First-principles data

## Cd4S3Te in R3m, (11-20) surface, 10.6 Å film
SG4 results
valence band maximum below the vacuum level: 5.28 eV

## Rh2Mg in #227, substitutional Pb on the Mg site, dopant: Pb, 25%
optB88-vdW results
density of electronic states g(E) within roughly 0.4 eV on either side of the Fermi level: 0.905 states/eV per atom

## NbV2Cr21 in C2/m
r²SCAN results
average volume per atom: 11.7 Å^3/atom

## Ni5ZrAs in #123
HSE12 results
density of electronic states g(E) within roughly 0.4 eV on either side of the Fermi level: 0.283 states/eV per atom

## CuRaB2O5 in #5, substitutional Fe on the Cu site, site fraction 1/6
GGA-PBEsol results
total spin magnetic moment of the cell: 9 Bohr magnetons
maximum local spin moment: 3.537 Bohr magnetons

## IrLaGe2Si in #107, neutral Ir-on-La antisite defect, 25-atom simulation cell
rev-vdW-DF2 results
density of electronic states g(E) within roughly 0.4 eV on either side of the Fermi level: 0.326 states/eV per atom

## Ga4In3TlC6 in #6
PET-MAD-S 1.6 (machine-learned potential) results
average volume per atom: 15.4 Å^3/atom

## BaPd2Sb2 in P4/nmm, As substituting for Sb (4-fold site), 1 in 12
HSE results
substitutional energy: 0.19 eV

## AgTi2Zr3 in #123
r2SCAN-L results
density of electronic states g(E) within roughly 0.4 eV on either side of the Fermi level: 1.100 states/eV per atom

## Bi2PoSe2 in R3m, sheet, 2 layers
vdW-DF-C09 results
energy of cleavage: 0.59 J/m2

## V3Pd2 in I4/mmm, Ta substituting for V (13-fold site), 1 in 15
r2SCAN+SOC results
remark: doubtful: it includes the strain energy of another functional's geometry
substitutional energy: -0.03 eV

## GaAuTe2 in #1, substitutional Si on the Ga site (next to 1 Au and 4 Te), site fraction 1/8
r2SCAN+D3(BJ) results
substitutional energy: 1.30 eV